Within r2SCAN, Cs2La6Ge5Se7 [P-62m] is found to have a heat of formation of -1.46 eV/atom.

The (02-21) surface of ZrFe3 [R-3m] was studied in r2SCAN, where its surface energy equals 2.34 J m⁻².

Within r2SCAN+U+rVV10, the (010) surface of Li3VO4 [Pmn21] is found to have a VBM depth below vacuum of 6.53 eV.

Li5GaGe2O8 [P21] was studied in an optimally tuned hybrid (PBE-based, with a spin-orbit correction), where its excess of the minimum direct energy gap over Eg as predicted by the optimally tuned hybrid equals 0.00 eV.